Calculated properties

* reduced-density amorphous InGaZnO4 (ρ = 5.53 g cm⁻³), O atom (bonded to 1 In, 1 Ga and 2 Zn; 3.21 Å from the defect) at interstitial H (charge +1; as a hydroxyl; nearest metals Ga at 2.3 Å, Zn at 2.6 Å, Zn at 2.7 Å, Ga at 2.9 Å and In at 3.1 Å): DFT (r2SCAN) (remark: not checked against measurements; a learned potential made the glass; without the cell's charged background, about 0.2 eV higher per unit of positive charge; with the core hole its sign may differ) initial-state O 1s binding-energy shift (relative to its element's mean in the defect-free film) 0.37 eV, initial-state O 1s binding-energy shift (relative to the same atom without the defect) 0.17 eV